Compound & Space group & System & Functional & Result \\
\hline
WC-type MoN & - & +2% strain along [1-100], no Poisson relaxation & DFT-PBEsol & DOS within ~0.2 eV of E$_{F}$ 0.549 states/eV per atom; mean carrier speed at the Fermi energy 6.196 10⁵ m/s; elastic strain energy 7.566 meV/atom; uniaxial stress (tension positive) 12.16 GPa \\
Pt3PdGeSi3 & Pm & -1.5% biaxial strain in the (100) plane & revTPSS & DOS within ~0.2 eV of E$_{F}$ 0.247 states/eV per atom \\
NbW3 & Pm-3m & - & DFT-PBE & DOS within ~0.2 eV of E$_{F}$ 1.476 states/eV per atom; mean carrier speed at the Fermi energy 3.424 10⁵ m/s \\
InAlSb2 & Cm & - & DFT-PBE & DOS within ~0.2 eV of E$_{F}$ 0.439 states/eV per atom \\